Relaxed structures from a DFT study of the aqueous cleavage of the Si-O bond of Si(OSiH3)(OH)2-OSiH3 (a cluster model of SiO2) by H2O2 (keeping its O-O bond); 3 further explicit waters

They can include metastable forms and fragments. Learned potentials proposed many of the starting structures.

An intermediate (16 H, 9 O and 3 Si atoms, singlet), relaxed in B3LYP-D4 in a continuum of water:
28
pbc="F F F"
O -1.46 -0.222 -1.447
Si -0.02 0.12 -0.692
O 0.409 -0.863 0.582
O -1.073 1.133 0.543
Si -0.727 2.715 1.028
O 0.795 1.551 -0.89
Si 2.004 2.219 -1.787
O 0.616 -1.947 -2.284
O 1.03 -0.606 -1.911
O 2.072 -2.955 -0.19
O -3.077 -0.077 1.535
O -1.522 -2.226 1.981
H -1.358 -0.858 -2.172
H 1.064 -1.564 0.369
H 0.614 2.791 1.637
H -0.876 3.661 -0.095
H -1.759 2.999 2.053
H 3.289 1.518 -1.552
H 1.674 2.185 -3.232
H 2.129 3.628 -1.346
H 1.149 -2.498 -1.661
H -1.905 0.67 0.95
H 1.911 -3.823 0.214
H 3.038 -2.86 -0.224
H -3.386 0.34 2.354
H -2.627 -0.921 1.814
H -0.775 -1.763 1.526
H -1.228 -2.346 2.896
